First-principles data

r²SCAN predicts that EuRuCdH₆ in F4̄3m, no. 216 has a shortest Ru–H bond length of 1.70 Å, a shortest Cd–H bond length of 2.52 Å and a shortest Eu–H bond length of 2.52 Å.
r²SCAN predicts that PbMnIn₄S₈ in R3m, no. 160 has a shortest Mn–S bond length of 2.48 Å, a shortest In–S bond length of 2.53 Å and a shortest Pb–S bond length of 2.70 Å.
r²SCAN+rVV10 predicts that C6H6I2N2O in P-1 has a shortest H–N bond length of 1.01 Å, a shortest C–H bond length of 1.08 Å, a shortest C–O bond length of 1.24 Å, a shortest C–N bond length of 1.33 Å, a C–C nearest-neighbor distance of 1.38 Å and a shortest N–I bond length of 2.38 Å.
r²SCAN+rVV10 gives Sr8Sb5S in I-4 a shortest Sr–S bond length of 3.12 Å and a shortest Sr–Sb bond length of 3.27 Å.
r²SCAN predicts that ordered Ba₀.₈Ca₀.₂ZrO₃ in P4/m, no. 83 has a shortest Zr–O bond length of 2.07 Å, a shortest Ca–O bond length of 2.87 Å and a shortest Ba–O bond length of 2.94 Å.
r²SCAN+rVV10 predicts that C₂₈H₂₆N₄NiO₁₀ in P1̄, no. 2 has a shortest N–Ni bond length of 2.04 Å.
r²SCAN predicts that PbYAgF₆ in P3̄1c, no. 163 has a shortest Y–F bond length of 2.18 Å, a shortest Ag–F bond length of 2.46 Å and a shortest Pb–F bond length of 2.47 Å.
r²SCAN+rVV10 predicts that Cs₃I₂Cl in P3̄m1, no. 164 has a shortest Cs–Cl bond length of 3.51 Å and a shortest Cs–I bond length of 3.81 Å.
r²SCAN gives CuAu₆Ge in I4/mmm, no. 139 a shortest Au–Ge bond length of 2.75 Å, a shortest Cu–Au bond length of 2.75 Å and an Au–Au nearest-neighbor distance of 2.93 Å.
r²SCAN+U predicts that AgZnCrF₆ in P3̄1c, no. 163 has a shortest Cr–F bond length of 1.92 Å, a shortest Zn–F bond length of 2.04 Å and a shortest Ag–F bond length of 2.46 Å.
r²SCAN predicts that La4FeZn3 in P4/mmm has a shortest La–Fe bond length of 3.18 Å and a shortest La–Zn bond length of 3.24 Å.
r²SCAN gives La₇Ga₃N₂ in Cmmm, no. 65 a shortest La–N bond length of 2.48 Å and a shortest La–Ga bond length of 3.31 Å.
r²SCAN predicts that perovskite SrTaO₂N has a shortest Ta–O bond length of 2.02 Å, a shortest Ta–N bond length of 2.05 Å and a shortest Sr–O bond length of 2.61 Å.
r²SCAN predicts that Ca₂Ni₁₂Cu₅ in R3̄m, no. 166 has a Cu–Cu nearest-neighbor distance of 2.35 Å, a shortest Ni–Cu bond length of 2.36 Å, a Ni–Ni nearest-neighbor distance of 2.39 Å and a shortest Ca–Cu bond length of 2.95 Å.
r²SCAN predicts that Ti₂TaSn in P4/mmm, no. 123 has a shortest Ti–Ta bond length of 2.82 Å and a shortest Ti–Sn bond length of 2.92 Å.
r²SCAN predicts that KAlSn₂F₈ in P1̄, no. 2 has a shortest Al–F bond length of 1.78 Å, a shortest Sn–F bond length of 2.13 Å and a shortest K–F bond length of 2.73 Å.